formula	space group	case	method	remark	result
trigonal Zr2TaC2N	P3m1	point defect B(C) (next to 3 Ta and 3 Zr), 1 in 8	HSE12	-	average DOS within approximately ±0.4 eV of the Fermi level 0.192 states/eV per atom
orthorhombic BaSnO3	Imma	point defect Sr(Ba), 1 in 6	optB86b-vdW	doubtful: it includes the strain energy of another functional's geometry	substitution energy 0.12 eV